DFT results

At the LAK on r2SCAN geometries level, an O atom (bonded to 1 In and 2 Ga; 2.88 Å from the defect) at interstitial H (charge +1; as a hydroxyl; nearest metals Ga at 2.4 Å, In at 2.6 Å, Ga at 2.9 Å, In at 3.0 Å and In at 3.2 Å) in amorphous In-Ga-O with In:Ga = 1:1 (remark: such values missed their lab check; a learned potential made the glass) shows a quadrupole coupling C_Q of ¹⁷O of 4.90 MHz.